Simulation summary

1. NbTi3Si2Ge2 (No. 6), copper-for-silicon substitution (site 1 of 2), substitution level 1/8: r²SCAN+rVV10 ΔE_sub 0.7 eV
2. Cu2ZnO4 (No. 70), cadmium-for-copper substitution, substitution level 1/8: DFT (PBE) ΔE_sub 0.4 eV
3. SnGe2SeTe2 (No. 8), indium-for-germanium substitution (site 1 of 2), substitution level 1/8: PET-MAD-S 1.6 (machine-learned potential) ΔE_sub -0.8 eV
4. MgAl2 (No. 63), cadmium-for-aluminum substitution (next to 6 Al and 6 Mg), substitution level 1/24: PET-OMat-S (machine-learned potential) ΔE_sub 0.1 eV
5. Pb2ZrTiO6 (No. 107), fluorine-for-oxygen substitution (site 2 of 3), substitution level 1/18: DFT (PBEsol) ΔE_sub 0.0 eV
6. SrSi2 (No. 212), aluminum-for-silicon substitution, substitution level 1/16: DFT (PBEsol) (remark: doubtful) ΔE_sub 0.2 eV
7. hcp Ag, silicon substitutional, substitution level 1/36: PET-OMAD-S (machine-learned potential) ΔE_sub 0.5 eV
8. HfTa3C4 (Pm-3m), O substituting for C (next to 2 Hf and 4 Ta), 1 in 16: DFT (PBEsol) (remark: doubtful: it includes the strain energy of another functional's geometry) ΔE_sub -3.1 eV
9. orthorhombic GeS (Pnma), P substituting for S, 1 in 16: MACE-MPA-0 (machine-learned potential) (remark: doubtful: it includes the strain energy of another functional's geometry) ΔE_sub 1.1 eV
10. GeSi5 (No. 2), aluminum-for-germanium substitution, substitution level 1/4: DFT (PBEsol) (remark: doubtful: it includes the strain energy of another functional's geometry) ΔE_sub 0.8 eV
11. GaAlN2 (No. 6), carbon-for-nitrogen substitution (site 6 of 6), substitution level 1/12: DFT (PBE) (remark: doubtful: it includes the strain energy of another functional's geometry) ΔE_sub 3.3 eV
12. Ba2ZrRuO6 (P4/mmm), Sr substituting for Ba, 1 in 8: DFT (PBEsol) (remark: doubtful) ΔE_sub 0.2 eV